## hexagonal Al$_{3}$IrSi$_{2}$Y$_{3}$ (space group #189)
r²SCAN results
minimum Ir–Al interatomic distance: 2.64 Å
minimum Al–Si interatomic distance: 2.72 Å
minimum Y–Ir interatomic distance: 2.88 Å

## orthorhombic Ho$_{2}$O$_{4}$SSi (space group #57)
r²SCAN results
static relative permittivity: 15.7

## NaSbP2S6 (space group P21), electrons
HSE06 with spin–orbit coupling results
maximum S²σ/τ at 300 K: 5.3 ×10¹⁰ W/(m K² s)
maximum S²σ/τ at 600 K: 10 ×10¹⁰ W/(m K² s)
maximum S²σ/τ at 900 K: 12 ×10¹⁰ W/(m K² s)

## NiPdGaF6 (space group C2/c), at 600 K
r2SCAN+U results
median mean free path of heat-carrying phonons: 5.8 nm
median phonon group velocity (heat-carrying modes): 1.8 km s⁻¹
τ$_{median}$ of heat-conducting phonons: 3.3 ps